Calculated properties

We ran r2SCAN meta-GGA on the (010) surface of ordered Ga0.5Al0.5As0.5Sb0.5 (#25) (6.3 Å slab) and found that its conduction band minimum below the vacuum level is 4.78 eV.
We ran PBEsol+DMFT on FeCo (#187) and found that its largest long-lived d-shell local moment in the paramagnetic state is 1.559 μ_B and its largest equal-time local magnetic moment of any d shell is 2.296 μ_B.
We ran DFT-LDA on VNb3O10 (#6) (remark: doubtful) and found that its directional harmonic mean hole mass ⟨1/m_h*⟩⁻¹ is 3.394 mₑ.
We ran HSE06 hybrid DFT on the (001) surface of VCa3N3 (#63) (7.5 Å slab) and found that its calculated direct band gap is 0.705 eV.